First-principles data

At the DFT (PBEsol) level, B2InIr5Lu2 in No. 127 shows a net magnetization of 0.00 Bohr magnetons per atom.

At the DFT (r2SCAN) level, Fe3Ir3Rh2 in No. 123 shows a net magnetization of 0.00 Bohr magnetons per atom.

At the DFT (r2SCAN) level, LiO6ScTi2 in No. 26 shows a net magnetization of 0.00 Bohr magnetons per atom.

According to hybrid DFT (HSE06), BP3Sr3 in No. 176 has a cell volume per atom of 27.2 Å³ per atom.

At the DFT (PBEsol) level, Ba2IrO6Pt in No. 164 (remark: the magnetic order is undecided) shows a site magnetic moment (max.) of 0.17 μB, a magnetisation μ0M of 0.00 T, a magnitude of the spin polarization at the Fermi level of 0.00 % and a min(E_non-FM) − EFM of -2 meV per magnetic atom.

At the G0W0@r²SCAN level, NiOPd2Ti3 in No. 227 (start: r²SCAN) shows an excited-electron lifetime at 2 eV from one-shot GW of 2.6 fs, a G0W0 electron inelastic mean free path at 2 eV of 0.2 nm, a hot-hole lifetime at 2 eV (G0W0) of 3.3 fs, an inelastic mean free path (IMFP) of 2 eV holes from G₀W₀ of 0.3 nm and a G0W0 electron inelastic mean free path at 5 eV of 0.3 nm.

At the DFT (r2SCAN) level, KO2Ti in No. 166 shows a theoretical density of 3.93 g cm⁻³, an energy relative to the most stable decomposition products of 103 meV/atom, an atomisation energy per atom of 5.39 eV per atom and a density of states at the Fermi level of 0.22 per eV per atom.

According to DFT (r2SCAN), Li2Ti3Pd2AuIn2Al in I-4m2 has a B0 of 119 GPa.

According to DFT (r2SCAN), Ag2GaO12Te2YZn2 in No. 142 has a shear elastic modulus of 49 GPa and an E of 129 GPa.

According to DFT (r2SCAN), GaMg2N4Sb (105) in No. 82 (remark: may be polar) has a surface energy per unit area of 1.97 J/m2.

At the hybrid DFT (HSE06) level, ammonium chloride in No. 215 shows a calculated minimum direct energy gap of 6.52 eV.

At the DFT (r2SCAN) level, In2Pt15Sn2Th in No. 166 shows a heat of formation of -0.55 eV per atom.

According to r²SCAN+rVV10, AgCdInS3 (010) in No. 8 has an IP of 6.06 eV.

According to r²SCAN+rVV10, Ca3AlGeTe2 in R3m has a heat of formation of -1.27 eV per atom.

At the DFT (r2SCAN) level, PbPt2S3 in P41212 shows a theoretical density of 8.20 g cm⁻³, an energy relative to the most stable decomposition products of 46 meV/atom and an atomisation energy per atom of 4.38 eV per atom.

At the ensemble Monte Carlo (on r²SCAN's valleys corrected by HSE06, with an input set by hand) level, AgInSe4Sn in No. 82 (bands: hse06, direction: fastest, kelvin: 300, field: 100, length: 50, deformation: 0.65) (remark: with an input chosen by hand) shows an average electron velocity over the first 50 nm at 100 kV/cm of 2.85 10⁷ cm/s and an electron drift mobility in the field direction from Monte Carlo simulation of 760 cm² V⁻¹ s⁻¹.

At the r²SCAN+U level, TiV2O7 in C2 shows an electronic contribution to the dielectric constant of 6.26, a lowest optical phonon frequency of -160 1/cm, a maximum zone-center phonon frequency with LO-TO splitting of 1061 1/cm, a maximum principal value of the titanium Born effective charge tensor of 10.38 e and a largest principal refractive index of 2.63.

According to r²SCAN+U, K3CuO2 in P41212 has a heat of formation of -1.24 eV per atom.

According to DFT (PBEsol), Hf2Nb9Tc in No. 123 has a logarithmically averaged phonon energy ħω_log of 12.4 meV, a defect-free London length λL of 50 nm, a clean-limit coherence length of 18 nm, a superconducting gap anisotropy on the Fermi surface of 36 % and a λ × mean-squared phonon energy of 299 meV².

According to DFT (PBEsol), Hf3N4Ti (100) in No. 139 has a surface energy per unit area of 1.62 J/m2.

At the DFT (r2SCAN) level, AsCl2GaHg in No. 70 shows a B0 of 26 GPa.

According to optB86b-vdW, Al5Mg in No. 63 has a net magnetization of 0.00 Bohr magnetons per atom.

At the DFT (r2SCAN) level, Al2CaGe2Zn2 in No. 164 shows a net magnetization of 0.00 Bohr magnetons per atom.

According to DFT (r2SCAN), Dy4Mg2ZrSiO12 in P-1 has a shear elastic modulus of 92 GPa and an E of 234 GPa.